Calculated properties

r2SCAN predicts that the (100) face of ordered Ge₀.₁₂₅Si₀.₈₇₅C (space group P4̄m2, tetragonal) has a surface energy of 3.11 J/m².
r2SCAN predicts that the (212) face of ScMnRh₂ (space group P4/mmm, tetragonal) has a surface energy of 2.01 J/m².
HSE06+D3 predicts that TeOBr₂ (space group Imm2, orthorhombic) has a volume of 27.2 Å³ per atom.
r2SCAN gives SnGe2O6 (space group P-31m) a calculated band gap of 2.35 eV.
r2SCAN gives the (100) face of Li₂SiO₃ (space group Cmc2₁, orthorhombic) a surface energy of 0.69 J/m².
r2SCAN+rVV10 predicts that α-KrF2 (space group I4/mmm) has a volume of 17.6 Å³ per atom.
HSE06 predicts that Pb₂ThZrO₆ (space group P4bm, tetragonal) has a net moment of 0.00 μB per atom.
r2SCAN gives Li₂BaY₄Te₆ (space group R3m, rhombohedral) a ratio of the second-greatest to the greatest of the three principal plasma energies of 1, a share of sunlight that a flat surface absorbs of 58 %, a transmittance of daylight through a film 10 nm thick of 83 %, a plasmonic quality −ε1/ε2 at 633 nm of 0.00, a reflectance at 633 nm of 17 % and a contrast of the reflectance between polarisations at 633 nm of 13 points.
r2SCAN predicts that Ho₈Bi₃O₈Te (space group P4/mmm, tetragonal) has a contrast of the reflectance between polarisations at 633 nm of 38 points and a redness a* less yellowness b* of 48.
r2SCAN gives Co2Ni (space group Pnma) a density of 9.19 g/cm³, an energy above competing phases of 22 meV/atom, a cohesive energy of 4.67 eV/atom and a states at Fermi level of 0.83 per eV per atom.
r2SCAN predicts that V₃BeN (space group Cmcm, orthorhombic) has a shear modulus of 139 GPa and a Young's modulus of 348 GPa.
PBEsol gives PbTeO3 (space group P41) (temperature: 300) a lattice thermal conductivity in its best direction at 300 K by the Boltzmann equation in PBEsol of 0.87 W/(m K), a mean lattice thermal conductivity with one isotope of each element at 300 K by the Boltzmann equation in PBEsol of 0.83 W/(m K), a share of the heat-carrying phonons' scattering that is by four-phonon collisions at 300 K by the Boltzmann equation in PBEsol of 14.6 %, a free path beyond which half of the heat is carried at 300 K by the Boltzmann equation in PBEsol of 11.9 nm, a lattice thermal conductivity along a at 300 K by the Boltzmann equation in PBEsol of 0.81 W/(m K) and a lattice thermal conductivity along b at 300 K by the Boltzmann equation in PBEsol of 0.81 W/(m K).
r2SCAN+U gives VO (space group Cmcm, orthorhombic) a shear modulus of 109 GPa and a Young's modulus of 274 GPa.
r2SCAN+D4 predicts that Y₅N₃F₄ (space group I4/mmm, tetragonal) has a volume of 13.3 Å³ per atom.
r2SCAN predicts that TaRuSb (space group F4̄3m, cubic) has a net moment of 0.00 μB per atom.
r2SCAN gives ZrTi4C5 (space group I4/m) (spin-orbit: if heavy) a resistivity at 300 K of a square wire 8 nm wide in r2SCAN, with any correction for spin-orbit coupling of 41.4 μΩ cm.
r2SCAN predicts that LuHfN₂ (space group P4/mmm, tetragonal) has a bulk modulus of 236 GPa.
HSE06 gives CuAu-ordered CuInTe₂ (space group P4̄m2, tetragonal) (temperature: 300) a lattice thermal conductivity in its best direction at 300 K by the Boltzmann equation in HSE06 of 8.11 W/(m K), a mean lattice thermal conductivity with one isotope of each element at 300 K by the Boltzmann equation in HSE06 of 7.66 W/(m K), a share of the heat-carrying phonons' scattering that is by four-phonon collisions in HSE06 at 300 K of 18 %, a free path beyond which half of the heat is carried at 300 K by the Boltzmann equation in HSE06 of 89.4 nm, a lattice thermal conductivity along a at 300 K by the Boltzmann equation in HSE06 of 8.11 W/(m K) and a lattice thermal conductivity along b at 300 K by the Boltzmann equation in HSE06 of 8.11 W/(m K). In the lab, CuInTe2 (chalcopyrite, I-42d) shows a thermal conductivity of 4.9 W/(m K) (300 K).
r2SCAN gives Ga₂Ge₂O₇ (space group P2/m, monoclinic) a density of 5.92 g/cm³, an energy above competing phases of 12 meV/atom and a cohesive energy of 4.96 eV/atom.
r2SCAN gives VO₂F (space group Cc, monoclinic) a density of 3.49 g/cm³, an energy above competing phases of 54 meV/atom and a cohesive energy of 5.40 eV/atom.
r2SCAN gives TlGeTaO₅ (space group Pnma, orthorhombic) a volume of 14.1 Å³ per atom.
r2SCAN+DMFT at 600 K, paramagnetic, with an assumed rate for phonons gives RuO₂H (space group P2₁, monoclinic) (remark: with mostly assumed scattering) a resistivity at 600 K by DMFT of 971 μΩ cm and a Seebeck coefficient at 600 K by DMFT of -69 μV/K.
HSE06 gives K₃Na₂AlGe₂S₈ (space group P1̄, triclinic) a calculated band gap of 3.75 eV.
r2SCAN predicts that BiO2 (space group Fm-3m) has an energy of formation of -0.91 eV per atom.
r2SCAN predicts that the (101̄1) face of ordered Ge₀.₅Si₀.₅B₁₉As₁₉ (space group P1, triclinic) (remark: may be polar) has a surface energy of 1.70 J/m².
r2SCAN+rVV10 predicts that HgTe₂ (space group Pa3̄, cubic) has a volume of 31.6 Å³ per atom.
r2SCAN predicts that the (112̄1) face of Dy₃Ga₂Sn₃ (space group P6̄2m, hexagonal) has a surface energy of 0.96 J/m².
r2SCAN+rVV10 predicts that TlAgO₂ (space group P6₃/mmc, hexagonal) has a volume of 16.0 Å³ per atom.
r2SCAN+rVV10 predicts that Nd(OH)₂F (space group P2₁/m, monoclinic) has a volume of 10.5 Å³ per atom.
an index that was given by hand predicts that HfTiNb4O8N4 (space group P21) (gap: HSE06, wavelength: 532, pitch: 239, height: 266) (remark: with an index that was given by hand) has an efficiency of a flat lens's zone at 532 nm of 80 %, a film's refractive index n at 532 nm of 3.00 and a film's extinction coefficient k at 532 nm of 0.00.
PBEsol predicts that FeCo₃Ga₄ (space group Im3̄m, cubic) has a shear modulus of 103 GPa and a Young's modulus of 265 GPa.
r2SCAN gives YScTi2B8 (space group P6/mmm) (spin-orbit: if heavy) a resistivity at 300 K of a square wire 8 nm wide in r2SCAN, with any correction for spin-orbit coupling of 18.6 μΩ cm.